DFT results

HSE06 gives the Mg_Al–C_O center in α-alumina in R-3c, no. 167 (charge -1, spin 1, about C1 symmetry, nucleus: O with 3 Al at 1.81 to 1.99 Å and 1 Mg at 2.08 Å, 2.65 Å from the atom with the most spin) a p contribution to the site's PAW-sphere spin magnetisation of 0.044 electrons.

HSE06 predicts that the Na_Mg–B_Mg center in magnesium oxide (charge -1, spin 1/2, about Cs symmetry, nucleus: O with 6 Mg at 2.05 to 2.12 Å, 4.2 Å from the atom with the most spin, mean of 2 alike) has a p contribution to the site's PAW-sphere spin magnetisation of 0.001 electrons.